Calculated properties

| crystal | space group | system | method | remark | result |
|---|---|---|---|---|---|
| Lu2ScAlO6 | P21/c | (11-2) surface, against: InP | band alignment (HSE06, as a correction to r²SCAN) | - | barrier for electrons from InP by HSE06 2.97 eV; barrier for holes from InP by HSE06 2.21 eV; limiting barrier from InP by HSE06 at the most stable face 2.21 eV |
| Hf2ZrO6 | P21/c | (31-1) surface, against: InP | band alignment (HSE06, as a correction to r²SCAN) | - | barrier for electrons from InP by HSE06 1.73 eV; barrier for holes from InP by HSE06 2.31 eV; limiting barrier from InP by HSE06 at the most stable face 1.73 eV |
| perovskite NdGaO3 | - | (121) surface, against: InP | band alignment (HSE06, as a correction to r²SCAN) | about 0.6 eV more on a face of like energy; 4f levels left out | barrier for electrons from InP by HSE06 1.95 eV |